{"compound": "diamond cubic silicon", "space_group": "Fd-3m", "system": "complex of tellurium at a substitutional site and a lattice vacancy, net spin 2 μB at charge 0 and 1 μB at charge -1", "method": "DD-r2SCAN", "remark": "the spin is unsure; such values missed their lab check", "PL FWHM (0 K, hole capture, initial charge -1) [eV]": 0.13}